PET-OMat-S (machine-learned potential) predicts that a neutral gallium-site vacancy (site 3 of 4) in Ga$_4$BAs$_5$ (space group R3m) (70-atom supercell, referenced to the pure elements) has a defect formation energy of 2.21 eV.